Q: What does MACE-MPA-0+D3(BJ) (machine-learned potential) give for Sb4Se3 (space group R-3m) (+2% [1-100] uniaxial strain)?
A: The total energy per atom referenced to zero strain is 1.269 meV/atom and the uniaxial stress σ (positive in tension) is 0.775 GPa.

Task: estimate the MACE-MPA-0+D3(BJ) (machine-learned potential) result for Cu2Bi2O2SSe (space group P4mm) (+2.4% uniaxial strain along [001]).
Answer: total energy per atom referenced to zero strain 1.937 meV/atom and uniaxial stress σ (positive in tension) 1.524 GPa